Calculated properties

Task: estimate the rev-vdW-DF2 result for NH2NH(ads) on Ir(111).
Answer: d(N_ads–Ir_surf), shortest 2.10 Å, adsorbate N–H bond length 1.03 Å and intramolecular N–N bond length of the adsorbed species 1.45 Å